{"formula": "MoReS₄", "case": "neutral vacancy on the S sublattice (V_S) (next to 2 Mo and 1 Re) in a sheet, supercell size: 36 atoms", "xc": "PW91", "DOS within ~0.4 eV of EF [states/eV per atom]": 0.346}
{"formula": "In", "sg": "Fm-3m", "xc": "DFT (LDA)", "DOS within ~0.4 eV of EF [states/eV per atom]": 0.460}
{"formula": "MoNbS₂Se₂", "sg": "No. 187", "xc": "vdW-DF-C09", "DOS within ~0.4 eV of EF [states/eV per atom]": 0.403}
{"formula": "MoGeSi", "sg": "No. 107", "case": "neutral Mo-on-Ge antisite (Mo_Ge), supercell size: 27 atoms", "xc": "AM05", "DOS within ~0.4 eV of EF [states/eV per atom]": 0.342}
{"formula": "nickel monoaluminide", "sg": "No. 65", "case": "with +1.6% equibiaxial strain applied parallel to (110)", "xc": "DFT-PBEsol", "DOS within ~0.4 eV of EF [states/eV per atom]": 0.433}
{"formula": "HfWN₂", "sg": "No. 187", "xc": "rev-vdW-DF2", "DOS within ~0.4 eV of EF [states/eV per atom]": 0.181}
{"formula": "W2Ni3Si", "sg": "P63/mmc", "xc": "DFT (LDA)", "DOS within ~0.4 eV of EF [states/eV per atom]": 0.945}
{"formula": "Zr₄CN₃", "sg": "No. 10", "case": "Se at the N position (Se_N) (site 1 of 3), substitution level 1/12", "xc": "DFT (r2SCAN)", "DOS within ~0.4 eV of EF [states/eV per atom]": 0.243}
{"formula": "Fe₃CoPt₅Ni₃", "sg": "No. 10", "case": "Al at the Fe position (Al_Fe) (next to 2 Co, 4 Ni and 6 Pt), 16.7% Al doping", "xc": "r2SCAN+rVV10", "DOS within ~0.4 eV of EF [states/eV per atom]": 0.515, "degree of spin polarisation around EF [%]": -43.47, "cell spin magnetic moment [μB]": 28.83, "largest atomic spin magnetic moment [μB]": 3.462}
{"formula": "aluminium", "sg": "No. 225", "case": "neutral N interstitial (Nᵢ), supercell size: 27 atoms", "xc": "DFT (r2SCAN)", "remark": "doubtful", "DOS within ~0.4 eV of EF [states/eV per atom]": 0.344}
{"formula": "Ga₃AsSb₂", "sg": "No. 156", "case": "S at the Sb position (S_Sb) (site 2 of 2), substitution level 1/8", "xc": "DFT-PBEsol", "DOS within ~0.4 eV of EF [states/eV per atom]": 0.125}
{"formula": "Al₃B₃N₃Sb₂P", "sg": "No. 189", "xc": "PBE+D3(BJ)", "remark": "doubtful", "DOS within ~0.4 eV of EF [states/eV per atom]": 0.069}
{"formula": "TaWSe₂Te₂", "sg": "No. 156", "case": "N at the Se position (N_Se) (next to 3 W), doped with 25% nitrogen and biaxially strained by +2% in the (0001) plane", "xc": "rev-vdW-DF2", "DOS within ~0.4 eV of EF [states/eV per atom]": 0.456}
{"formula": "Mg₃Ni₃As₄", "sg": "No. 160", "case": "Li at the Mg position (Li_Mg), substitution level 1/9", "xc": "DFT-PBEsol", "DOS within ~0.4 eV of EF [states/eV per atom]": 0.420}
{"formula": "Lu₂Co₅RuB₄", "sg": "No. 65", "xc": "DFT-PBEsol", "DOS within ~0.4 eV of EF [states/eV per atom]": 0.590, "excess enthalpy over a mechanical mixture of P6/mmm LuCo₃B₂ and P6/mmm LuRu₃B₂ [meV per atom]": 17.64}
{"formula": "Ag₂AuIn", "sg": "No. 22", "xc": "DFT-PBE", "DOS within ~0.4 eV of EF [states/eV per atom]": 0.284}
{"formula": "WAl₅", "sg": "No. 182", "case": "In at the Al position (In_Al) (site 2 of 3), substitution level 1/30", "xc": "DFT-PBE", "DOS within ~0.4 eV of EF [states/eV per atom]": 0.188}
{"formula": "Hf₄Co₇Ge₆", "sg": "No. 229", "case": "Zr at the Hf position (Zr_Hf), 25% Zr doping", "xc": "rSCAN", "DOS within ~0.4 eV of EF [states/eV per atom]": 0.433}
{"formula": "Be₄CuZn", "sg": "No. 216", "case": "Pt at the Cu position (Pt_Cu), 25% Pt doping", "xc": "SCAN", "DOS within ~0.4 eV of EF [states/eV per atom]": 0.126}
{"formula": "HfTiSSe₃", "sg": "No. 156", "xc": "vdW-DF-cx", "DOS within ~0.4 eV of EF [states/eV per atom]": 0.219}
{"formula": "SnSiGe₂", "sg": "No. 160", "case": "neutral vacancy on the Sn sublattice (V_Sn), supercell size: 28 atoms", "xc": "PW91", "DOS within ~0.4 eV of EF [states/eV per atom]": 0.252}
{"formula": "HfTiS₂Se₂", "sg": "No. 164", "xc": "DFT (LDA)", "remark": "doubtful", "DOS within ~0.4 eV of EF [states/eV per atom]": 0.252}
{"formula": "Fe12Pt3Pd", "sg": "I4/mmm", "case": "neutral Pt vacancy (site 2 of 2), 32-atom cell", "xc": "DFT (r2SCAN)", "DOS within ~0.4 eV of EF [states/eV per atom]": 0.836, "degree of spin polarisation around EF [%]": -70.57, "cell spin magnetic moment [μB]": 72.42, "largest atomic spin magnetic moment [μB]": 3.029}
{"formula": "NaSn2", "sg": "C2/m", "case": "In substituting for Sn (site 2 of 5), 1 in 16", "xc": "DFT (LDA)", "DOS within ~0.4 eV of EF [states/eV per atom]": 0.208}